Computed values

Compound; Space group; Functional; Result; lab value
tetragonal LaHfCoSi; No. 129; r²SCAN; calculated band-gap energy 0.00 eV; -
AgP2; P21/c; r²SCAN; ΔHf -0.05 eV per atom; formation enthalpy = -11 kcal/mol (298 K)